Rb2AlF5 [P4/mmm] | r2SCAN, without spin-orbit coupling, over all directions | mean electron effective mass 0.64 m_e
HgCd2 intermetallic [I4/mmm, #139] | the Boltzmann equation for a metal (r2SCAN, scaled by Ziman's formula, with PBEsol's spin-orbit correction) | phonon-limited resistivity at 77 K by Ziman's formula 3.76 μΩ cm